compound	space group	functional	remark	result
Na3ReO5	P3121	r2SCAN	signs depend on the cell's orientation	Pockels coefficient r41 1.20 pm/V; Pockels coefficient r11 0.06 pm/V
Na2ZnGeO4	Pc	r2SCAN	signs depend on the cell's orientation	Pockels coefficient r51 0.11 pm/V; Pockels coefficient r23 -0.09 pm/V; Pockels coefficient r33 -0.03 pm/V; Pockels coefficient r21 0.01 pm/V
niobium oxyphosphate (NbO(PO4))	Pna2_1	r2SCAN	signs depend on the cell's orientation	Pockels coefficient r23 2.85 pm/V; Pockels coefficient r33 -0.62 pm/V; Pockels coefficient r42 0.42 pm/V; Pockels coefficient r51 0.21 pm/V; Pockels coefficient r13 0.15 pm/V
Ca4SmO(BO3)3	Cm	r2SCAN	signs depend on the cell's orientation	Pockels coefficient r42 -1.73 pm/V; Pockels coefficient r62 -1.27 pm/V; Pockels coefficient r31 1.16 pm/V; Pockels coefficient r33 1.11 pm/V; Pockels coefficient r21 -1.10 pm/V; Pockels coefficient r53 0.93 pm/V
Cu2ZnSiSe2S2	C2	r2SCAN	signs depend on the cell's orientation	Pockels coefficient r63 0.93 pm/V; Pockels coefficient r52 0.90 pm/V; Pockels coefficient r32 0.83 pm/V; Pockels coefficient r12 -0.82 pm/V; Pockels coefficient r43 0.72 pm/V; Pockels coefficient r61 -0.59 pm/V
barium hexafluorophosphate (Ba(PF6)2)	P-4m2	r2SCAN and r2SCAN+rVV10	signs depend on the cell's orientation	Pockels coefficient r51 2.37 pm/V; Pockels coefficient r13 1.33 pm/V
SrGaSbO	P63mc	r2SCAN	signs depend on the cell's orientation	Pockels coefficient r51 1.57 pm/V; Pockels coefficient r33 1.15 pm/V; Pockels coefficient r13 0.56 pm/V
BaSi7N10	Pc	r2SCAN	signs depend on the cell's orientation	Pockels coefficient r42 -0.07 pm/V; Pockels coefficient r31 0.07 pm/V; Pockels coefficient r21 0.06 pm/V; Pockels coefficient r11 -0.03 pm/V
CuGaGeTe4	I-4	r2SCAN and r2SCAN+rVV10	signs depend on the cell's orientation	Pockels coefficient r41 7.98 pm/V; Pockels coefficient r63 7.70 pm/V; Pockels coefficient r51 3.54 pm/V; Pockels coefficient r13 2.43 pm/V
Cu2InAlSe3S	P1	r2SCAN	signs depend on the cell's orientation	Pockels coefficient r33 0.29 pm/V; Pockels coefficient r32 0.28 pm/V; Pockels coefficient r21 -0.21 pm/V; Pockels coefficient r62 -0.20 pm/V; Pockels coefficient r12 -0.17 pm/V; Pockels coefficient r61 -0.05 pm/V
indium aluminum tin fluoride (InAlSnF6)	Cm	r2SCAN and r2SCAN+rVV10	signs depend on the cell's orientation	Pockels coefficient r62 -6.04 pm/V; Pockels coefficient r13 5.01 pm/V; Pockels coefficient r11 -4.54 pm/V; Pockels coefficient r42 -3.83 pm/V; Pockels coefficient r23 -2.12 pm/V; Pockels coefficient r33 2.04 pm/V
BaAu2SiSe4	I222	r2SCAN and r2SCAN+rVV10	signs depend on the cell's orientation	Pockels coefficient r41 -6.55 pm/V; Pockels coefficient r52 -1.70 pm/V; Pockels coefficient r63 -1.21 pm/V
aluminum monoxycarbide (Al2CO)	Pna2_1	r2SCAN	signs depend on the cell's orientation	Pockels coefficient r33 2.18 pm/V; Pockels coefficient r42 -0.90 pm/V; Pockels coefficient r23 -0.67 pm/V; Pockels coefficient r13 -0.52 pm/V; Pockels coefficient r51 -0.49 pm/V
ZnGa2Te3Se	P1	r2SCAN and r2SCAN+rVV10	signs depend on the cell's orientation	Pockels coefficient r61 -0.35 pm/V; Pockels coefficient r12 -0.33 pm/V; Pockels coefficient r13 -0.28 pm/V; Pockels coefficient r62 0.20 pm/V; Pockels coefficient r33 0.20 pm/V; Pockels coefficient r21 0.16 pm/V
barium aluminum oxide (BaAl4O7)	Pmn2_1	r2SCAN	signs depend on the cell's orientation	Pockels coefficient r33 2.57 pm/V; Pockels coefficient r13 0.76 pm/V; Pockels coefficient r23 0.38 pm/V; Pockels coefficient r51 0.32 pm/V; Pockels coefficient r42 -0.32 pm/V
Li3VO4·8H2O	P1	r2SCAN and r2SCAN+rVV10	signs depend on the cell's orientation	Pockels coefficient r12 -0.48 pm/V; Pockels coefficient r23 0.42 pm/V; Pockels coefficient r33 0.29 pm/V; Pockels coefficient r52 0.16 pm/V; Pockels coefficient r41 -0.11 pm/V; Pockels coefficient r63 0.10 pm/V
Au3NbTe2Se2	Cmm2	r2SCAN and r2SCAN+rVV10	signs depend on the cell's orientation	Pockels coefficient r42 2.35 pm/V; Pockels coefficient r23 2.08 pm/V; Pockels coefficient r13 -1.33 pm/V; Pockels coefficient r33 -0.97 pm/V; Pockels coefficient r51 -0.51 pm/V
half-Heusler ScPdSb	-	r2SCAN	signs depend on the cell's orientation	Pockels coefficient r41 2.47 pm/V
Li2O2	P-6m2	r2SCAN	signs depend on the cell's orientation	Pockels coefficient r22 1.81 pm/V
half-Heusler YNiBi	F-43m	r2SCAN	signs depend on the cell's orientation	Pockels coefficient r41 7.36 pm/V
CdGa4As4Se	R3m	r2SCAN	signs depend on the cell's orientation	Pockels coefficient r33 -3.42 pm/V; Pockels coefficient r22 2.43 pm/V; Pockels coefficient r51 2.02 pm/V; Pockels coefficient r13 1.93 pm/V
terbium gallium oxide (Tb3GaO6)	Cmc2_1	r2SCAN	signs depend on the cell's orientation	Pockels coefficient r33 1.93 pm/V; Pockels coefficient r23 -1.06 pm/V; Pockels coefficient r51 -1.01 pm/V; Pockels coefficient r13 -0.83 pm/V; Pockels coefficient r42 -0.69 pm/V
PbB2O3F2	P31m	r2SCAN	signs depend on the cell's orientation	Pockels coefficient r33 5.21 pm/V; Pockels coefficient r13 1.50 pm/V; Pockels coefficient r11 -1.06 pm/V; Pockels coefficient r51 0.90 pm/V
silver zinc vanadium oxide (AgZnVO4)	I-4	r2SCAN	signs depend on the cell's orientation	Pockels coefficient r13 2.98 pm/V; Pockels coefficient r41 2.78 pm/V; Pockels coefficient r63 2.23 pm/V; Pockels coefficient r51 0.64 pm/V